First-principles data

Task: estimate the PET-OMAD-S (machine-learned potential) result for ordered Zr0.2Ti0.8N in R-3m.
Answer: incompressibility 261 GPa

Task: estimate the PBEsol result for NbV2TiO8 in Pm (uniaxial strain ∥ [001]: -1.5%).
Answer: distance from niobium to the furthest atom in its first coordination sphere 1.981 Å and average Poisson strain 0.604 %

Task: estimate the LDA result for SnSb2Se2Te2 in R-3m (biaxially strained by +1.6% in the (0001) plane, cell otherwise fixed).
Answer: electronic DOS in a window of about ±0.2 eV centered on the Fermi energy 0.270 states/eV per atom, energy difference ΔE with respect to the unstrained lattice 5.316 meV/atom and mean in-plane stress (negative in compression) 1.890 GPa

Q: What does PBE give for Ni2PtMn in Pmm2 ((010)-plane biaxial strain: -2.4%)?
A: The volume is 12.4 Å³ per atom.

Q: What does MACE-MPA-0 (machine-learned potential) give for Sr2HfZrO6 in Pmm2?
A: The polycrystalline shear modulus in the Voigt-Reuss-Hill approximation is 59.94 GPa, the Young's modulus E in the Hill approximation is 157.6 GPa, the ν_VRH is 0.315, the polycrystalline P-wave velocity is 5.996 km/s, the aggregate shear-wave velocity VS is 3.118 km/s and the θD from elastic constants is 425.3 K.

Q: What does PBE give for HfBa2O4 in I4/mmm?
A: The ΔEf is -3.15 eV per atom.

Task: estimate the PBE result for Ti5Ge3 in P63/mcm (uniaxial strain ∥ [1-100]: -2%).
Answer: electronic DOS in a window of about ±0.4 eV centered on the Fermi energy 0.722 states/eV per atom

Task: estimate the PBEsol result for Fe3Sn in P63/mmc (spins ferromagnetic).
Answer: a-axis lattice constant 5.364 Å, unit-cell edge length c 4.249 Å, ρ 8.979 g/cm3 and mean nearest-neighbour distance 2.503 Å
When Fe3Sn (D0_19, P63/mmc) is measured, a = 5.44, c = 4.36 Å (oxygen-stabilised phase).

Q: What does RPBE+D3 give for Zn2HgCdSe4 in P3m1 (ordering with P3m1 symmetry, 30% of pairs unlike) (remark: doubtful: it includes the strain energy of another functional's geometry)?
A: The E_rel (reference: P3m1 ordering, 20% unlike pairs) is 0.131 meV/atom.

Q: What does PBEsol give for Ge5Si3 in P3m1?
A: The volume is 21.6 Å³ per atom.

Task: estimate the PBEsol result for La2Rb3P3 in R-3m (using the Rb3Y2P3 cell parameters).
Answer: mean nearest-neighbour distance 3.021 Å and mean bond length between the La site and its 3 nearest neighbours 2.703 Å

Q: What does CHGNet 0.3.0 (machine-learned potential) give for pyrite-type PdSb2 (-3% strain along [110], no Poisson relaxation)?
A: The energy difference ΔE with respect to the unstrained lattice is 6.807 meV/atom and the σ (uniaxial, tension positive) is -3.137 GPa.